Simulation summary

Compound	System	Method	Remark	Ideal coercive field from the steepest point of the switching energy profile, forward [MV/cm]	Intrinsic Ec from the steepest slope of the path (backward) [MV/cm]
HfO2:Ca (Pca2₁, 3.12% cation-site substitution, 1.56% of O sites vacant for charge balance)	(111) film at 0% biaxial strain, one quasi-random Hf31CaO63 cell, uniform polarization reversal through the tetragonal structure	LDA	the same calculation in r2SCAN+rVV10 missed its lab check; real films switch at far lower fields	14.3	12.7
charge-compensated W-doped polar orthorhombic HfO2 (Pca2_1) with W on 12.5% and vacancies on 6.25% of the cation sites	stress-free, one quasi-random Hf26W4O64 cell, uniform polarization reversal with the polar and spacer layers swapping roles	LDA	the same calculation in r2SCAN+rVV10 missed its lab check; real films switch at far lower fields	16.7	12.7